First-principles data

formula, symmetry, system, theory, remark, isotropic part of the zinc-67 hyperfine coupling [MHz], axial hyperfine parameter b(⁶⁷Zn) (where A∥ = a + 2b) [MHz]
wurtzite zinc oxide, "P6₃mc, No. 186", "complex of a copper atom occupying a zinc lattice site and a vacant zinc site (Cu_Zn–Va_Zn), charge -2, spin 1/2, about Cs symmetry, nucleus: Zn with 4 O at 1.94 to 1.97 Å, 3.29 Å from the atom with the most spin", PBEsol on HSE06 geometries, the isotropic part lacks core polarization, -1.70, 0.19